compound  symmetry  functional  result
Ca3Ge4Pd7  C2/m  r²SCAN  imaginary part of the interband dielectric function at 0.5 eV 89; imaginary part of the interband dielectric function at 0.75 eV 54; imaginary part of the interband dielectric function at 1 eV 35; imaginary part of the interband dielectric function at 1.25 eV 28; imaginary part of the interband dielectric function at 1.5 eV 23; imaginary part of the interband dielectric function at 2 eV 15
MnNi3  C2/m  r²SCAN  imaginary part of the interband dielectric function at 0.5 eV 42; imaginary part of the interband dielectric function at 0.75 eV 30; imaginary part of the interband dielectric function at 1 eV 31; imaginary part of the interband dielectric function at 1.25 eV 30; imaginary part of the interband dielectric function at 1.5 eV 26; imaginary part of the interband dielectric function at 2 eV 19
Sb2Te  Cmcm  r²SCAN+rVV10  imaginary part of the interband dielectric function at 3 eV 4.0; imaginary part of the interband dielectric function at 5 eV 1.2
V3Ru4Ge  R-3m  r²SCAN  imaginary part of the interband dielectric function at 3 eV 33; imaginary part of the interband dielectric function at 5 eV 12
Bi2Th  P4/nmm  r²SCAN+rVV10  imaginary part of the interband dielectric function at 0.5 eV 26; imaginary part of the interband dielectric function at 0.75 eV 28; imaginary part of the interband dielectric function at 1 eV 23; imaginary part of the interband dielectric function at 1.25 eV 13; imaginary part of the interband dielectric function at 1.5 eV 10; imaginary part of the interband dielectric function at 2 eV 15
BaF12Pd4  Im-3m  r²SCAN  imaginary part of the interband dielectric function at 0.5 eV 6.2; imaginary part of the interband dielectric function at 0.75 eV 8.2; imaginary part of the interband dielectric function at 1 eV 7.5; imaginary part of the interband dielectric function at 1.25 eV 5.4; imaginary part of the interband dielectric function at 1.5 eV 5.2; imaginary part of the interband dielectric function at 2 eV 7.3
La2Rh4ZnSi3  P-4m2  r²SCAN  imaginary part of the interband dielectric function at 3 eV 13; imaginary part of the interband dielectric function at 5 eV 7.8
Cu2MnS4Zn  I-42m  r²SCAN  imaginary part of the interband dielectric function at 3 eV 3.9; imaginary part of the interband dielectric function at 5 eV 3.0